Computed values

rev-vdW-DF2//r2SCAN+rVV10 gives the reaction N-H* + Ru(EtCp)2 → N-Ru(EtCp)* + EtCpH (Ru(EtCp)2 = bis(ethylcyclopentadienyl)ruthenium) at a full inhibitor layer of 2,2,6,6-tetramethyl-3,5-heptanedione (enol) (bound by Hthd + NH2* → C11H19O2* + NH3; 1.7 per nm²), less one molecule per cell, on a-Si3N4 surface bearing 4.3 NH2 groups and 4.3 NH groups per nm² (1.16 nm² periodic slab model) (remark: not checked against measurements; its edge-sharing tetrahedra may be unusually reactive; one patch of a glass that a learned potential made; the reference layer relaxed to a lower form; the slab has a lower form) a transition-state energy relative to the separated reactants of 1.57 eV, a shift of the transition-state energy by the inhibitor, inhibited less uninhibited surface, each at its best site of -0.05 eV, an E(adsorbed products) − E(separated reactants) of 0.92 eV and a reaction energy to the fully separated products, referenced to the separated reactants of 2.52 eV.
ωB97X-D3(BJ) gives gaseous SeS⁻ (doublet, anion of: selenium monosulfide) a r(Se-S) of 2.124 angstrom.
vdW-DF2 predicts that Co2(CO)8 adsorbed on bare Cu(111) (coverage 1.14 per nm², intact) (remark: at best metastable, as a reacted form is lower in r2SCAN+rVV10) has a shortest bond length between an C atom of the adsorbate and an Cu atom of the surface of 2.15 angstrom.
DD-PBE0 on HSE06 geometries predicts that the fluorine-fluorine pair (F_i–F_i) in quartz (SiO2) (P3_221) (charge -1, spin 1/2, about C1 symmetry, nucleus: O with 2 Si at 1.66 to 1.85 Å, with the most spin) (remark: this charge is never the stable one; HSE06, which gave the structure, may spread the hole too far; the sign means little, as η is near 1) has a C_Q(¹⁷O) of -10.3 MHz.
r2SCAN+rVV10//rev-vdW-DF2 predicts that Rh(211) slab with a BH adsorbate layer (periodic surface cell of 1.07 square nanometres) (remark: the surface itself rearranges; the slab's lower magnetic state isn't used) has a ΔE_f per adsorbate at 23.4 nm^-2 vs. BH3(g) and H2(g), mean of -1.62 eV.
r2SCAN+rVV10 on rescaled rev-vdW-DF2 geometries gives one gallium atom incorporated on the molybdenum sublattice of Mo3Si at 0.6 Å below the silicon-terminated (110) face (remark: the same calculation in rev-vdW-DF2 missed its lab check on pure metals) a substitution energy of Ga for Mo (Ga referenced to gas-phase GaH3 minus 3/2 H2, Mo to solid Mo) of -0.77 eV and a ΔE_seg (this site minus the equivalent site at 4.1 Å depth) of -0.74 eV.
r2SCAN-D4//ωB97X-D3(BJ) gives the gas-phase ion-pair formation e⁻ + CMe → C⁻ + CH3⁺ + e⁻ (remark: not checked against measurements) an E_th (thermochemical, 0 K) of 12.31 eV.
r²SCAN predicts that P on Zn's site in wurtzite ZnO (P63mc) (charge +3, C3v symmetry, local vibrational mode: the 3rd highest of 3 found about its light atoms, mostly of atoms other than the defect's P) (remark: its lab check passed, but had no case like this; further local modes may be missing) has an ω_harm of 863 1/cm.
scalar-relativistic ωB97M-V predicts that the Ge–Tl pair (neutral atoms, isolated) (head-on impact, CM-frame energies, lowest electronic state obtained) (remark: not checked against measurements; lacks spin-orbit coupling, which matters here) has a distance of closest approach at 1 eV of 2.029 angstrom, a distance of closest approach at 3 eV of 1.899 angstrom, a distance of closest approach at 10 eV of 1.674 angstrom, a distance of closest approach at 30 eV of 1.436 angstrom and a distance of closest approach at 100 eV of 1.167 angstrom.
ωB97M-V/SMD//B3LYP-D4 predicts that the fourth transition state in the aqueous cleavage of the Si-Ge bond of Si(OSiH3)3-GeH3 (a cluster model of SiGe under its native oxide) by F⁻ (3 further explicit waters, etchant at 1 mol/L, associative path; at this point: H transfer) has a net atomic charge of the silicon centre from intrinsic atomic orbitals of 1.89 e and an IAO atomic charge on the departing Ge atom of -0.16 e.
GGA-PBEsol gives the band of the umbrella of CH3 bonded to Si (3 modes per cell) at the reacting site after the step SiMe3(NMe2) → SiMe3* + NMe2* on clean monoclinic HfO2(-111) surface (slab model with a cell area of 1.3 nm²) (remark: such values missed their lab check in r2SCAN+rVV10; the product may have lower forms) a harmonic band position averaged over modes with intensities as weights of 1204 1/cm.
r²SCAN gives C_Si at the (111) twin boundary of MnP-type NiSi (Γ = 1/1.14 atoms/nm²) (remark: not checked against measurements) a minimum segregation energy over all sites, relative to a substitutional site in bulk NiSi (negative if bound) of -1.15 eV.
r2SCAN+rVV10 gives initially unpassivated, dimerized germanium (100) in the buckled p(2×2) structure, after adsorbing 9.4 oxygen atoms per nm² (in-plane supercell area: 1.28 nm2) (remark: a rebuilt layer, which a real surface needn't reach) a back-bond scission count per cell of 13.
r2SCAN+rVV10 gives an SnS-type monolayer of GeS (in a form with the cell's two metals shifted opposite ways, on the polar form's lattice) (remark: not checked against measurements) an E − E_polar of 251.38 meV per 4-atom cell.
HSE gives a substitutional phosphorus impurity at the silicon site (P_Si) in 4H-SiC (substitutional site 2a, coordination number 4 with C ligands, mean bond length at the site 1.88 Å) (remark: this method missed its lab check) an upper limit of the stable charge-state range of 1 e and a lower end of the stable charge-state range of 0.00 e.
r²SCAN predicts that an O atom (bonded to 2 In, 1 Ga and 1 Zn; 3.91 Å from the defect) at an O vacancy holding one H (charge +1; as H on metal; the missing O was bonded to 2 Ga and 1 Zn; nearest metals Ga at 1.7 Å, Zn at 1.8 Å, Ga at 2.1 Å, Zn at 3.6 Å and In at 3.6 Å) in amorphous InGaZnO4 (cooled at 3 K/ps) (remark: such values missed their lab check; a learned potential made the glass; includes a lasting rearrangement of the glass) has a ¹⁷O NMR quadrupolar coupling parameter C_Q of -2.33 MHz and a η (EFG) of 0.72.
binary-encounter-Bethe (BEB) theory on Hartree-Fock orbitals with an ωB97M-V threshold gives gaseous Al(AsH3) (name: (arsine)aluminium) (remark: not checked against measurements) a σ_max (total electron-impact ionization) of 11.0 Å² and an electron impact energy at maximum σ_ion of 44 eV.
HSE06 on r2SCAN geometries gives an O atom (bonded to 2 In and 2 Zn; 2.86 Å from the defect) at an O vacancy (charge 0; the missing O was bonded to 2 In and 1 Zn; nearest metals Zn at 1.6 Å, In at 1.9 Å, In at 2.3 Å, Zn at 2.7 Å and Zn at 3.1 Å) in amorphous oxide of In and Zn in the atomic ratio 1:3 (remark: such values missed their lab check; a learned potential made the glass; it may ionize in a larger cell) a ¹⁷O NMR quadrupolar coupling parameter C_Q of 1.12 MHz.
HSE06-D3(BJ)//r2SCAN+rVV10 with a CCSD(T) cluster correction gives the etch step (*Si)GeCl3 → *SiCl + GeCl2(g) (GeCl2 leaving) on hydrogen-terminated silicon (111) with one Si-H bond per top-layer atom (lateral cell size: 1.15 nm²) (remark: not checked against measurements) a reaction energy (to the adsorbed products, before desorption) of 0.44 eV.
ωB97X-D3(BJ) gives gaseous Al(nPr)Cl2⁺ (doublet, cation of: dichloro(propyl)aluminium) a zero point energy (ZPE) of 2.589 eV.
PBEsol on r2SCAN+rVV10 geometries predicts that Sr-site-substituted SrTiO3 in the perovskite structure (3 Ba per 4 f.u.) (lowest arrangement found, (110) film at -2% biaxial strain, space group Pmm2, pseudocubic axes a ≤ b) (remark: this method missed its lab check; for one orientation of the dopants) has an optical relative permittivity parallel to a of 6.04, a clamped-ion permittivity along the b axis of 6.04 and a high-frequency relative permittivity parallel to the c axis of 6.40.
HSE predicts that interstitial H near the interface of SiO2 on the polar faces of 4H-SiC (1.5 Å into the amorphous SiO2 from interface 2, the C face, (000-1), of 4H-SiC against SiO2, bonded to 2 O at charge +1, bonded to 1 O at charge -1) (remark: one site in one model; includes a wider rearrangement of the stack; the H stays a proton, with its electrons on the stack's own atoms; not converged with the cell's size; its depth differs with its charge; this method missed its lab check) has an effective correlation energy U_eff at charge state 0 of -0.85 eV.
ωB97M-V/SMD//B3LYP-D4 predicts that Si–O bond cleavage in SiF3-OGe(OH)3 (a cluster model of SiGe oxide) by aqueous HF2⁻ (with 3 extra explicit water molecules and 1 M etchant, via an associative route) (remark: this method missed its lab check; the change with temperature is unreliable) has an activation free energy at 80 °C (largest rise from the reactants or any earlier minimum) of 26.5 kJ mol⁻¹ and a common logarithm of the transition-state theory (TST) rate per bond per second in 1 molar etchant at 80 °C of 8.9.
r²SCAN predicts that an O atom (bonded to 1 In and 3 Zn; 3.28 Å from the defect) at an O vacancy holding one H (charge -1; as H on metal; the missing O was bonded to 4 Zn; nearest metals Zn at 1.8 Å, Zn at 1.9 Å, Zn at 2.2 Å, Zn at 2.8 Å and Zn at 3.4 Å) in amorphous In-Zn oxide (In:Zn = 1:5) (remark: such values missed their lab check; a learned potential made the glass; it may ionize in a larger cell; metals trap two of the electrons, and in HSE06 such forms are almost never as stable as charge +1) has a ¹⁷O NMR quadrupolar coupling parameter C_Q of 5.64 MHz and a η (EFG) of 0.34.